DFT results

tetragonal KNaTlPO₄ (space group I4̄) by hybrid DFT (HSE06) (remark: doubtful: the cell and its end members may not have kept one structure) → ΔE_mix vs. I4̄2m Na₂TlPO₄ and I4̄2m K₂TlPO₄ -7.053 meV per atom